Calculated properties

RhNi3Al4 (Im-3m) by r2SCAN → room-temperature resistivity 12.6 μΩ·cm
CaTiPd2 (P4/mmm) by PBEsol → room-temperature resistivity 22.3 μΩ·cm
MgAlB4 (Immm) by PBEsol → room-temperature resistivity 4.0 μΩ·cm
Ga2NAs (R3m), at 6 GPa by r2SCAN → room-temperature resistivity 43.9 μΩ·cm
HfZrSnC (P-3m1) by r2SCAN (remark: doubtful) → room-temperature resistivity 16.9 μΩ·cm
TiGaAs (P4/nmm) by r2SCAN → room-temperature resistivity 44.5 μΩ·cm
HfTiAsP (P63mc) by PBEsol → room-temperature resistivity 27.4 μΩ·cm
NiAs-type SnCu (P63/mmc) by r2SCAN → room-temperature resistivity 5.9 μΩ·cm
Zn3AgCu2 (P4/mmm) by r2SCAN → room-temperature resistivity 4.9 μΩ·cm
Zr3NbAg2 (P4/mmm) by PBEsol → room-temperature resistivity 49.1 μΩ·cm
Ta2ZrMoP4 (P3m1) by r2SCAN (remark: doubtful) → room-temperature resistivity 55.2 μΩ·cm
MgPt2In (Cmcm) by r2SCAN → room-temperature resistivity 5.9 μΩ·cm
Ti2Ni2Cu2InAl (P-4m2), cell parameters taken from Ti2Pt2Cu2InAl by PBEsol → room-temperature resistivity 54.6 μΩ·cm
Hf4AlP (I422) by r2SCAN → room-temperature resistivity 32.1 μΩ·cm
TiTaPtAl3 (Amm2) by PBEsol → room-temperature resistivity 20.5 μΩ·cm
Ni2GaGe (P63/mmc) by r2SCAN → room-temperature resistivity 14.3 μΩ·cm